Simulation summary

| formula | system | method | remark | result |
|---|---|---|---|---|
| reaction MoO2(acac)2* → MoO2(CH3C(O)CC(CH3)O)(acac)* + H* on Mo(110) precovered with 1.7 acac per nm² | 1.75 nm² cell, acac: acetylacetonate | optB88-vdW//rev-vdW-DF2 | the same calculation in rev-vdW-DF2 missed its lab check on clean surfaces' barriers; the barrier may be too high, as the path starts above the reactants' lowest state; the layer rearranges into a higher form than its reference, and a lower one may exist; the search may have missed a lower arrangement of the layer | activation barrier from the adsorbed reactant 1.13 eV; energy of the transition state relative to the gas-phase reactant -4.43 eV; energy of the transition state less that on the clean surface, both relative to the gas 0.84 eV |
| RhCl(CO)2* dissociation into RhCl(CO)* and CO* on Rh(211) with 7.5 preadsorbed NH per nm² | slab cell with a surface area of 1.07 nm² | r²SCAN+rVV10//rev-vdW-DF2 | the same calculation in rev-vdW-DF2 missed its lab check on clean surfaces' barriers; the layer rearranges into a higher form than its reference, and a lower one may exist; an adsorbed state may be short-lived; the slab's lower magnetic state isn't used | activation barrier from the adsorbed reactant 0.11 eV |
| reaction Ru(hfac)2(CO)2* → Ru(hfac)2(CO)* + CO* on Ru(0001) precovered with 3.8 NH per nm² | 1.59 nm² cell, hfac: hexafluoroacetylacetonate | r²SCAN+rVV10//rev-vdW-DF2 | the same calculation in rev-vdW-DF2 missed its lab check on clean surfaces' barriers; the top lies below the separated reactants or products | activation barrier from the adsorbed reactant -0.01 eV; energy of the transition state less that on the clean surface, both relative to the gas 0.30 eV |
| reaction Ir(Me-amd)(CO)2* → Ir(Me-amd)(CO)* + CO* on Ir(111) precovered with 6.2 CH3 per nm² | 1.61 nm² cell, Me-amd: N,N'-dimethylacetamidinate | RPBE//rev-vdW-DF2 | the reactant is unbound in this method, so this means little | activation barrier from the adsorbed reactant 0.26 eV |